Computed values

perovskite gadolinium orthogallate / DFT (r2SCAN) / site magnetic moment (max.): 6.86 Bohr magnetons / saturation magnetisation μ_0M_s: 0.00 T / FM stabilisation energy against the most favourable competing order: -2 meV per magnetic atom
(11-21)-oriented Rb2Sc4O7 surface [#162] / DFT (r2SCAN) / surface energy σ: 1.02 J m⁻²
Ba2ZnSi2O7 [#15] / DFT (r2SCAN) / largest principal value of the r2SCAN BTE lattice thermal conductivity tensor at 300 K: 3.80 W/(m K)
CuMg14HgO16 [Pmmm] / r2SCAN+U / site magnetic moment (max.): 0.62 Bohr magnetons / saturation magnetisation μ_0M_s: 0.00 T / FM stabilisation energy against the most favourable competing order: -56 meV per magnetic atom